First-principles data

crystal & symmetry & system & functional & interaction energy of the pair (negative for attraction) [eV] \\
\hline
Au8Cu7Mo & I4/mmm, No. 139 & middle dopant–dopant configuration & EAM (force field) & 0.032 \\